[r²SCAN] amorphous InGaZnO4 with a low mass density of 5.24 g cm⁻³, O atom (bonded to 2 In and 1 Zn; to 2 In, 1 Ga and 1 Zn without the defect; 3.57 Å from the defect) at interstitial H (charge +1; as a hydroxyl; nearest metals Ga at 2.4 Å, Zn at 2.4 Å, In at 3.1 Å, Ga at 3.3 Å and Ga at 3.3 Å) (remark: not checked against measurements; a learned potential made the glass; without the cell's charged background, about 0.2 eV higher per unit of positive charge; with the core hole its sign may differ): ΔEB(O 1s, initial state) with respect to the pristine-film O average = -0.62 eV, defect-induced initial-state shift in the O 1s binding energy of the same atom = -0.09 eV
[ωB97M-V//r2SCAN+rVV10] amorphous SiO2 with 4.1 OH per nm², reaction O-H* + MoCp2H2 → O-MoH(C5H5)2* + H2 (MoCp2H2 = bis(cyclopentadienyl)dihydridomolybdenum) at a full inhibitor layer of (dimethylamino)trimethylsilane (bound by SiMe3(NMe2) + H* → SiC3H9* + C2H7N; 2.8 per nm²), 1.45 nm² cell (remark: not checked against measurements; one patch of a glass that a learned potential made; the slab has a lower form): energy change of reaction from isolated reactants to adsorbed products = 1.46 eV, overall reaction energy, separated reactants to separated products = 1.32 eV